Simulation summary

At the GGA-PBEsol level, randomly distributed substitutional Si on Al sites in ruthenium aluminide in Pm$\bar{3}$m, No. 221 (concentration 50% on the aluminum sublattice, 25.0 per 100 sites overall) shows a typical distance from Al to the nearest Al of 2.89 Å, a typical distance from Al to the nearest Si of 2.91 Å, a typical distance from Al to the nearest Ru of 2.53 Å, a typical distance from Si to the nearest Si of 2.96 Å, a typical distance from Si to the nearest Ru of 2.47 Å and a typical distance from Ru to the nearest Ru of 2.86 Å.